Calculated properties

crystal, system, functional, isotropic HFCC for ¹³C [MHz], ¹³C anisotropic hyperfine parameter b (A∥ = a + 2b) [MHz], spin density integrated over the atom's Voronoi cell [electrons]
4H-SiC, "point defect Cl_C, 4H polytype, charge +2, spin 1/2, on the hexagonal site of C, about Cs symmetry, nucleus: C with 4 Si at 1.88 to 1.89 Å, 4.38 Å from the atom with the most spin, mean of 3 alike", DD-PBE0 on HSE06 geometries, 23.1, 1.20, 0.014